Simulation summary

When Ru substituting for Nb in monoclinic AlNbO4 (space group C2/m) (1 in 6) is calculated with HSE06 hybrid DFT, the length of lattice vector a is 12.09 angstrom, the unit cell dimension b is 3.763 angstrom, the length of lattice vector c is 6.421 angstrom, the avg. dopant–NN distance (6 neighbors) is 1.950 angstrom and the volume change per atom is -0.637 %. When neutral interstitial oxygen (O_i) in Al8NP7 (space group P-4m2) (64-atom cell, μ_i = μ_i(pure element)) is calculated with r2SCAN meta-GGA, the formation enthalpy is -2.1 eV. When HfZrTa2Sn2 (space group Fmm2) is calculated with PET-OMat-S (machine-learned potential), the arithmetic mean of the Voigt and Reuss shear moduli is 41.67 GPa, the VRH Young's modulus is 112.9 GPa, the elastic modulus C11 is 164.5 GPa, the elastic modulus C12 is 145.0 GPa, the elastic modulus C13 is 70.69 GPa and the elastic modulus C33 is 267.9 GPa. We ran rVV10 on bromine at the sulfur position (BrS) in 1T-NbS2 (space group P-3m1) (sublattice concentration 1/18) and found that its substitution energy E_sub is -0.6 eV. We ran HSE06 hybrid DFT on the PtIn4(101) surface (space group P4/nbm) (8.5-Å-thick slab) and found that its density of states within about 0.2 eV of the Fermi energy is 0.354 states/eV per atom. We ran DFT (PBEsol) on HfMoS2TeSe (space group Imm2) and found that its calculated energy gap is 0.0 eV. We ran r2SCAN meta-GGA on Li8NbO6 (space group R-3) and found that its length of lattice vector a is 5.400 angstrom and its length of lattice vector c is 15.31 angstrom. When a neutral silicon vacancy defect (VSi) (site 10 of 12) in Si6C (space group R3m) (42-site supercell, μ_Si at the Si-rich limit) is calculated with r2SCAN meta-GGA, the formation enthalpy is 2.8 eV. When ordered Cd0.75Zn0.25Se (space group Pm) is calculated with evGW@r2SCAN, the calculated widest DOS gap near the Fermi level E_F is 1.587 eV and the calculated highest occupied to lowest unoccupied eigenvalue gap is 1.587 eV. We ran DFT (PBEsol) on a neutral O vacancy (3-fold site) in NiVO4 (space group C2/c) (36-atom cell, from the pure elements) and found that its formation enthalpy is 1.3 eV. When bromine at the selenium position (BrSe) (site 1 of 2) in LaIr4Se8 (space group R-3m) (sublattice concentration 1/16) is calculated with r2SCAN meta-GGA, the density of states within about 0.4 eV of the Fermi energy is 0.272 states/eV per atom. We ran MGGAC on palladium at the cobalt position (PdCo) (site 4 of 4) in ordered CoGe0.625Si0.375 (space group R3) (sublattice concentration 1/16) and found that its density of states within about 0.4 eV of the Fermi energy is 0.363 states/eV per atom. We ran rVV10 on tellurium at the sulfur position (Te_S) (next to 3 Sn) in VSn3S4Se4 (space group P2/m) (sublattice concentration 1/8) and found that its density of states within about 0.4 eV of the Fermi energy is 0.357 states/eV per atom, its electron spin polarization in an energy window around E_F is 10.77 %, its net spin magnetization integrated over the cell is 0.637 μB and its highest spin moment of any atom is 0.583 μB. When Cr2AlC MAX phase (space group P6_3/mmc) is calculated with PBEsol+DMFT, the highest long-lived on-site d-electron moment in the paramagnetic (PM) phase is 0.355 μB and the largest instantaneous d-shell magnetic moment is 1.930 μB. We ran DFT-LDA on neutral interstitial hydrogen (H_i) in VSi2 (space group I4/mmm) (27-site supercell, μ_V at the V-rich limit) (remark: doubtful: it includes the strain energy of another functional's geometry) and found that its formation enthalpy is -0.1 eV. When ScPd2Sn (space group P63/mmc) is calculated with r2SCAN meta-GGA, the length of lattice vector a is 4.477 angstrom, the length of lattice vector c is 8.545 angstrom, the D_calc is 8.432 g cm⁻³, the average nearest-neighbor distance is 2.736 angstrom and the shortest nearest-neighbor distance is 2.689 angstrom.